{"compound": "Ag2SbAsSe2", "space_group": "Pmn21", "method": "WC", "remark": "doubtful: it includes the strain energy of another functional's geometry", "energy of mixing from AgSbSe and AgAsSe in the Pnma structure [meV/atom]": -3.942}